DFT results

| compound | symmetry | method | remark | result |
|---|---|---|---|---|
| BaRh<sub>2</sub>Cu | R3m | r2SCAN | metallic, and in good metals electrons carry most of the heat | bulk over shear modulus 2.61; longitudinal sound speed 3.99 km/s; transverse sound speed 2.01 km/s; mean sound speed 2.25 km/s; Debye temperature 237 K; minimum lattice thermal conductivity 0.56 W/(m K) |
| LaIrCuZn | R3m | r2SCAN | - | states at Fermi level with spin-orbit coupling 0.57 per eV per atom; cohesive energy with spin-orbit coupling 4.33 eV/atom |
| Y<sub>6</sub>RuZn<sub>5</sub> | Cmmm | r2SCAN | - | electrons per atom (filled shells, Y 4d) 2.4; band centre from the Fermi level (filled shells, Y 4d) -1.78 eV; electrons per atom (filled shells, Ru 4d) 7.6; band centre from the Fermi level (filled shells, Ru 4d) -1.78 eV; electrons per atom (filled shells, Zn 3d) 9.9; band centre from the Fermi level (filled shells, Zn 3d) -7.22 eV |
| CrRhPt | I4mm | r2SCAN | - | states at Fermi level with spin-orbit coupling 0.62 per eV per atom; cohesive energy with spin-orbit coupling 4.91 eV/atom |
| Co<sub>2</sub>PdGa<sub>3</sub> | P4/mmm | r2SCAN | - | volume 12.6 Å³ per atom |
| Hf<sub>6</sub>C<sub>3</sub>O<sub>2</sub>N | C2/m | r2SCAN | - | mean Bader charge (Hf) 1.98 e; mean Bader charge (C) -2.28 e; mean Bader charge (O) -1.52 e; mean Bader charge (N) -1.99 e |
| Na<sub>3</sub>Tl<sub>3</sub>CoO<sub>8</sub> | R-3m | r2SCAN | - | electron density of states mass 0.69 m_e; effective density of conduction states at 300 K 1.4e+19 per cm³; distance to the next conduction band of its spin 1.18 eV; distance to the conduction bottom of the other spin 0.73 eV; hole mass 3.2 m_e; hole density of states mass 4.9 m_e |
| Y3Mg3CuAg2 | P-62m | r2SCAN | - | volume 22.8 Å³ per atom |